Simulation summary

## BaPbSnO4 (Cmc21)
SevenNet-0 (machine-learned potential) results
lowest optical phonon at the zone centre (negative if imaginary): -100.8 cm⁻¹

## Ac2Lu4O8IBr (I4/mmm)
MACE-MPA-0+D3(BJ) (machine-learned potential) results
volume: 18.2 Å³ per atom

## trigonal BaPtTeS₆ (#149)
DFT-HSE06 results
calculated smallest direct gap: 1.554 eV

## tetragonal VAl₂ (#139)
DFT-HSE06 results
remark: not the ground state
bulk modulus: 121 GPa

## CuPN2 (I-42d), +1.6% biaxial strain in the (100) plane, other dimensions held
TASK results
remark: doubtful
hole mass (harmonic mean over directions): 2.489 m_e

## tetragonal Fe₄AlSi₃ (#123), ε_biax = -1.6% in the (100) plane
DFT-PBEsol results
volume: 10.2 Å³ per atom

## rhombohedral CoPd₅ (#155)
DFT (LDA) results
calculated band gap: 0.00 eV

## orthorhombic SrNb₂O₅ (#65)
HISS results
calculated band gap: 0.00 eV

## monoclinic Ti₃Nb₂Mo₂ (#12)
DFT-HSE06 results
energy of formation: -0.03 eV per atom

## NiAg4 (Immm), on the lattice of AuAg4
DFT-HSE06 results
calculated band gap: 0.00 eV

## Na2SeO4 (Cmcm), +0.75% uniaxial strain along [010]
DFT-r2SCAN results
mean electron mass: 0.56 electron masses

## triclinic Cd₃HgSeS₃ (#1)
MACE-MPA-0 (machine-learned potential) results
bulk modulus: 47 GPa

## Bi2InO4F (C2/m), +1.6% biaxial strain in the (001) plane
DFT-r2SCAN results
onset of strong absorption (10 per μm): 3.746 eV
reflectance at 589 nm: 17.63 %
refractive index at 589 nm: 2.447
extinction coefficient at 589 nm: 0.000
refractive index at 193 nm: 2.395
extinction coefficient at 193 nm: 1.460

## ErSnO (P4/nmm)
DFT-PBEsol results
volume: 19.8 Å³ per atom

## Au2HgSiSSe3 (Cm)
DFT-PBEsol results
mean distance from the Au site to its 4 nearest neighbours: 2.637 Å

## tetragonal CoNi₂Cu₂Al₅ (#99)
DFT (LDA) results
net moment: 0.04 μB per atom